| Compound | Case | Functional | Remark | Bader charge of the reacting C atom at the transition state [e] | Bader charge of the reacting N atom at the transition state [e] | Bader charge of the reacting H atom at the transition state [e] |
|---|---|---|---|---|---|---|
| otherwise hydrogen-terminated diamond (111) | reaction NH2* → NH* + H* (decomposition of an adsorbed fragment; the group's H moves to a surface C atom that is two bonds from its site) at two neighbouring top atoms (C-NH2 and bare C), slab area 0.88 nm² per cell | r²SCAN+rVV10 | charges from the smooth valence density | -0.12 | -0.96 | 0.20 |